Calculated properties

When the (001) surface of CoPt4Cu5 (P-1) (11.3 Å film) is calculated with r2SCAN, the surface energy is 1.93 J m⁻².

When a Zn3HgSSe3(010) slab (Cm, #8) (10.0 Å thick film) is calculated with r2SCAN, the surface energy is 0.35 J m⁻².

When the (001) surface of B-Ta2O5 (C2/c) (10.7 Å film) is calculated with r2SCAN, the surface energy is 1.76 J m⁻².

When the (0001) surface of PtNi2Cu3 (R-3m) (12.5 Å film) is calculated with r2SCAN, the surface energy is 1.50 J m⁻².

When a MoHfSi4(110) slab (P4/mmm, #123) (4.5 Å thick film) is calculated with MACE-MPA-0 (machine-learned potential), the surface energy is 1.61 J m⁻².

When the (10-10) surface of Sc3RuPt2 (P-3m1) (11.8 Å film) is calculated with r2SCAN, the surface energy is 1.68 J m⁻².

We ran r²SCAN+SOC on the (10-11) surface of Mg4YCu2 (R-3m) (8.1 Å film) (remark: doubtful: it includes the strain energy of another functional's geometry) and found that its surface energy is 1.01 J m⁻².

We ran r2SCAN on an AlMo2(10-11) slab (P-3m1, #164) (11.0 Å thick film) and found that its surface energy is 2.53 J m⁻².